DFT results

gaseous MgCp(OtBu)⁺ (doublet, cation of: (tert-butoxo)(cyclopentadienyl)magnesium) was studied in ωB97X-D3(BJ), where its shortest Mg–C bond length (central atom to ligand) equals 2.238 Å, its longest Mg–C distance from the central atom to a ligand equals 2.252 Å, its distance between the magnesium and oxygen atoms equals 1.959 Å and its cyclopentadienyl–magnesium–oxygen angle equals 172 deg.